Calculations on the (11-20) surface of trigonal Zn2SeTe (P3m1) (6.2 Å slab) with HSE06@PBE yield a calculated E_gap of 2.9 eV. Experimentally, bulk ZnSe0.5Te0.5 (alloy, F-43m) has a band gap of 2.12 eV.
With WC, we obtain for a freestanding sheet of Sn2SSe an electron affinity (EA) of 3.3 eV.
Calculations on the (101) surface of tetragonal MoN (I4/mmm) (8.3 Å slab) with GGA-PBE yield a surface energy of 1.9 J/m^2.
Calculations on the (11-20) surface of Au2Ag (P-3m1) (5.8 Å film) with GGA-PBE (remark: doubtful) yield a N(E) within ~0.2 eV of E_F of 0.409 states/eV per atom.
Calculations on the neutral point defect V_Fe in α-Fe (supercell size: 32 atoms, reference: pure elements) with PET-OMat-S (machine-learned potential) yield a ΔE_f of 2.2 eV. When Fe (Im-3m) is measured, the vacancy formation energy is 154 kJ/mol.
Calculations on α-SnO (P4/nmm) with DFT-LDA yield a calculated E_gap of 0.4 eV. In experiments on it, the band gap is 0.7 eV.
Calculations on orthorhombic Fe3CoPtNi (Amm2) with GGA-PBEsol yield a N(E) within ~0.2 eV of E_F of 0.918 states/eV per atom, a spin polarisation in the vicinity of the Fermi level of -58.77 % and a maximum site-projected spin moment of 2.770 μ_B.
With PET-MAD-S 1.6 (machine-learned potential), we obtain for zinc-blende SiGe (F-43m) an arithmetic mean of the Voigt and Reuss shear moduli of 47.44 GPa, an aggregate Young's modulus Y (VRH) of 118.3 GPa, a mixing enthalpy (reference states: Ge and Si, both in space group Fd-3m) of 10.11 meV atom⁻¹, a Voigt-Reuss-Hill Poisson ratio ν_VRH of 0.247, a longitudinal wave velocity of the polycrystalline aggregate of 6.014 km s⁻¹ and a transverse sound velocity v_t of the polycrystalline aggregate of 3.485 km s⁻¹.
With GGA-PBEsol, we obtain for tetragonal CoPtPdNi (P4mm) (remark: without LO-TO splitting) a highest phonon wavenumber at q = 0 (without LO–TO splitting) of 254 cm⁻¹.
With WC, we obtain for the (111) surface of gamma′-Ni3Ga (6.1 Å slab) a N(E) within ~0.2 eV of E_F of 1.058 states/eV per atom, a spin polarisation in the vicinity of the Fermi level of -47.98 % and a maximum site-projected spin moment of 0.345 μ_B.
With GGA-PBE, we obtain for Sc (Fm-3m) a bulk modulus B_0 of 52 GPa. When Sc (hexagonal, P63/mmc) is measured, the bulk modulus is 56.6 GPa.
Calculations on the (010) surface of MgCd2ZnTe4 (Cm) (6.9 Å film) with PBE0@PBE yield an ionisation energy of 6.2 eV.